Simulation summary

We ran r2SCAN and r2SCAN+rVV10 on orthorhombic Ba3Al2P4 in Pnma and found that its static dielectric constant ε_0 is 17.6.

When Dy3CuGeS7 in P63 is calculated with DFT-r2SCAN (remark: without LO-TO splitting), the highest phonon wavenumber at q = 0 (without LO–TO splitting) is 428 cm-1.

We ran DFT-r2SCAN on cubic ZrRhAs in F-43m (T/K = 300) and found that its cubic anharmonicity of the forces at classical thermal amplitudes as a percentage of the harmonic term is 13, its percent of heat-carrying phonon scattering due to four-phonon processes is 7 and its percentage of lattice thermal conductivity from wave-like tunnelling is 0.00.

We ran DFT-r2SCAN on orthorhombic RbPd2F5 in Imma and found that its square root of the per-axis mean-square displacement (MSD) of Rb at 298 K is 0.166 Å, its square root of the per-axis mean-square displacement (MSD) of Pd at 298 K is 0.108 Å and its square root of the per-axis mean-square displacement (MSD) of F at 298 K is 0.152 Å.

When CB electrons in monoclinic Li2Nb4O11 in C2/m is calculated with HSE06+SOC, the 600 K Seebeck coefficient when doped to 1e+18 carriers per cubic centimeter is -662 μV/K, the 600 K Seebeck coefficient when doped to 1e+19 carriers per cubic centimeter is -464 μV/K, the 600 K Seebeck coefficient when doped to 1e+20 carriers per cubic centimeter is -266 μV/K and the 600 K Seebeck coefficient when doped to 1e+21 carriers per cubic centimeter is -77 μV/K.

When orthorhombic Cd2ZnSe3 in Imm2 is calculated with r2SCAN+SOC, the undoped Seebeck coefficient at 600 K is -720 μV/K and the undoped Seebeck coefficient at 900 K is -471 μV/K.

We ran DFT-r2SCAN on hexagonal LaRh6Si4 in P-6m2 and found that its phonon energy at 50% accumulation of the 77 K electrical resistivity is 17 meV.

We ran r2SCAN+rVV10 on cubic Th3Sb4 in I-43d (remark: without LO-TO splitting) and found that its highest phonon wavenumber at q = 0 (without LO–TO splitting) is 149 cm-1.

When orthorhombic PbAlO(BO3) in Pnma (T/K = 600) is calculated with DFT-r2SCAN, the intragrain lattice thermal conductivity along a for a grain size of 100 nm is 1.8 W m⁻¹ K⁻¹, the intragrain lattice thermal conductivity along b for a grain size of 100 nm is 3.0 W m⁻¹ K⁻¹ and the κ_L along c in a single 100 nm grain is 2.2 W m⁻¹ K⁻¹.

When holes in the valence band of monoclinic Pd(SO4)2 in C2/m is calculated with r2SCAN+SOC (remark: The undoped crystal's own electrons and holes change the coefficient by 10 μV/K or more up to 10¹⁸ per cm³ at 900 K, and the second set's often at heavier doping and lower temperature too. Those values hang on the gap, and on giving electrons and holes the same relaxation time. r2SCAN usually makes a gap too narrow. HSE06 gives these bands a gap of 2.83 eV; The holes are so heavy that they may hop rather than move in bands, which the calculation assumes), the 900 K Seebeck coefficient when doped to 1e+18 carriers per cubic centimeter is 839 μV/K, the 900 K Seebeck coefficient when doped to 1e+19 carriers per cubic centimeter is 654 μV/K, the 900 K Seebeck coefficient when doped to 1e+20 carriers per cubic centimeter is 456 μV/K and the 900 K Seebeck coefficient when doped to 1e+21 carriers per cubic centimeter is 256 μV/K.

We ran DFT-r2SCAN on triclinic Ba(PF6)F in P-1 and found that its average Ba vibrational frequency ω_av is 94 cm-1, its average P vibrational frequency ω_av is 622 cm-1 and its average F vibrational frequency ω_av is 364 cm-1.

When orthorhombic YMoO3 in Pnma is calculated with r2SCAN+U, the vib. free energy (50 K) is 61 meV/atom, the vib. free energy (100 K) is 59 meV/atom, the vib. free energy (200 K) is 50 meV/atom, the vib. free energy (298 K) is 32 meV/atom, the vib. free energy (600 K) is -59 meV/atom and the vib. free energy (1000 K) is -235 meV/atom.